Calculated properties

With r2SCAN meta-GGA, we obtain for Pb2TeO5 (space group C2/c, monoclinic) a largest eigenvalue of κ_lat (r2SCAN, phonon BTE, T = 300 K) of 1.89 W m-1 K-1.
Calculations on OsSbSe (space group P21/c, monoclinic) (temperature: 300, mass of: Os, mass: 102.9) with Boltzmann equation in r²SCAN+rVV10, with Os's mass set to 102.9 yield an orientation-averaged phonon thermal conductivity at 300 K from the Boltzmann transport equation using r²SCAN and a modified mass for one element of 24.19 W m-1 K-1, a largest eigenvalue of κ_lat (r2SCAN, phonon BTE, T = 300 K, one element's mass altered) of 25.15 W m-1 K-1, a κ_lat along the lowest-conductivity axis (T = 300 K, BTE, r²SCAN, mass of one atomic species changed) of 23.35 W m-1 K-1, a lattice thermal conductivity anisotropy κ_max/κ_min at 300 K with one element's mass changed (BTE, r2SCAN) of 1.08, a κ_lat (avg., isotopically pure, 300 K, r2SCAN-BTE, mass of one element modified) of 25.63 W m-1 K-1 and a mean phonon Γ/ω at 300 K (r2SCAN BTE, atomic mass of one species altered) of 0.20 %.
Calculations on sarcopside-type nickel(II) phosphate with Boltzmann equation in r²SCAN+U yield a fraction of the lattice thermal conductivity from wave-like tunneling at 300 K in r2SCAN with a Hubbard U correction of 3.9 % and a mean relative phonon linewidth at 300 K (r2SCAN+U) of 1.5 %.
Calculations on the (10-11) face of CaZn2As2 (calcium zinc arsenide) (space group P-3m1, trigonal) with r²SCAN+rVV10 yield an ionization energy of 4.03 eV.